| Formula | Space group | Functional | Reflectivity at 450 nm [%] | Reflectivity at 550 nm [%] | Reflectivity at 633 nm [%] | Reflectivity at 650 nm [%] |
|---|---|---|---|---|---|---|
| IrPt | R-3m | r2SCAN meta-GGA | 74 | 76 | 78 | 78 |
| Zr4Ru3Ir | Pmmm | r2SCAN meta-GGA | 47 | 47 | 52 | 53 |
| orthorhombic Ta<sub>4</sub>Mo<sub>3</sub>Pt | Pmmm | r2SCAN meta-GGA | 54 | 64 | 64 | 64 |
| rhombohedral Sc<sub>4</sub>Cu<sub>2</sub>GaAl | R-3m | r2SCAN meta-GGA | 42 | 48 | 49 | 50 |
| rhombohedral Ni<sub>2</sub>PdSn<sub>4</sub> | R-3m | r2SCAN meta-GGA | 61 | 58 | 56 | 57 |
| tetragonal Li<sub>4</sub>Au<sub>2</sub>InAl | P-4m2 | r2SCAN meta-GGA | 67 | 87 | 90 | 90 |
| cubic Nd<sub>6</sub>Pd<sub>13</sub>Zn<sub>4</sub> | Im-3m | r2SCAN meta-GGA | 50 | 49 | 56 | 58 |
| Hf2BiAs | P63/mmc | r2SCAN meta-GGA | 48 | 43 | 42 | 42 |
| rhombohedral Ti<sub>3</sub>IrSe<sub>6</sub> | R-3 | r2SCAN meta-GGA | 37 | 36 | 38 | 40 |
| tetragonal YPtCuAl<sub>2</sub> | I4mm | r2SCAN meta-GGA | 49 | 60 | 66 | 69 |
| monoclinic RbLiTlSe<sub>2</sub> | C2/m | r²SCAN+rVV10 | 20 | 15 | 29 | 31 |
| hexagonal SrZrZn<sub>4</sub> | P6/mmm | r2SCAN meta-GGA | 56 | 53 | 49 | 49 |
| Ba2AgSn3 | Fmmm | r2SCAN meta-GGA | 41 | 47 | 48 | 47 |
| trigonal Al2PrSi2 | P-3m1 | r2SCAN meta-GGA | 49 | 45 | 43 | 43 |
| hexagonal MgGa<sub>2</sub> | P6<sub>3</sub>/mmc | r2SCAN meta-GGA | 72 | 75 | 72 | 70 |
| monoclinic Ti<sub>3</sub>Ni<sub>7</sub>As<sub>4</sub> | C2/m | r2SCAN meta-GGA | 52 | 54 | 55 | 55 |
| rhombohedral Mg<sub>9</sub>Si<sub>5</sub> | R-3c | r2SCAN meta-GGA | 66 | 62 | 61 | 61 |
| NiPtSi2 | P21/m | r2SCAN meta-GGA | 46 | 45 | 45 | 45 |
| tetragonal Mg<sub>3</sub>Rh<sub>4</sub>Sn | P4/mmm | r2SCAN meta-GGA | 50 | 55 | 55 | 56 |
| hexagonal VMnB | P-62m | r2SCAN meta-GGA | 65 | 59 | 61 | 62 |
| MoPd4Pt3 | Pmmn | r2SCAN meta-GGA | 72 | 74 | 75 | 75 |
| rhombohedral BaCa<sub>2</sub>Zn<sub>2</sub>Sn<sub>2</sub> | R-3m | r2SCAN meta-GGA | 58 | 54 | 52 | 51 |
| cubic Li<sub>2</sub>CdSn | Fm-3m | r2SCAN meta-GGA | 77 | 77 | 74 | 72 |
| tetragonal Sc<sub>2</sub>WIr<sub>5</sub>B<sub>2</sub> | P4/mbm | r2SCAN meta-GGA | 52 | 56 | 54 | 54 |